Calculated properties

TASK predicts that H interstitial near the Si(110) interface with SiO₂ (0.3 Å into the Si from interface 1, bonded to 1 Si at charge +1, bonded to 1 Si at charge -1) (remark: one site in one model; the same calculation in HSE06 missed its lab check) has a defect level (+1/-1) above E_V of silicon of 0.68 eV.